trigonal O6 Os1 Sr2 (P-3), neutral O-site vacancy (V(O)), 27 atoms per supercell, pure elements as reference by r2SCAN => formation energy 1.08 eV
monoclinic Mg2 S3 Se1 Zn2 (Pm), neutral Se-on-S antisite (Se(S)) (site 1 of 3), 32 atoms per supercell, pure elements as reference by r2SCAN => formation energy 0.29 eV
triclinic Pb8 S5 Se3 (P-1), neutral S-site vacancy (V(S)) (site 2 of 3), 32 atoms per supercell, pure elements as reference by r2SCAN => formation energy 2.42 eV
W3Mo2S10, neutral S vacancy (site 4 of 5) in a sheet, 30-atom cell, from the pure elements by BLYP (remark: doubtful: it includes the strain energy of another functional's geometry) => formation energy 2.17 eV